compound; space group; method; remark; energy relative to the I-42d order [meV/atom]
Ga2SiSe; Cm; MACE-MPA-0 (machine-learned potential); -; 18.35
cadmium tin diphosphide; Pmn2₁, orthorhombic; HSE06; doubtful: it includes the strain energy of another functional's geometry; 66.26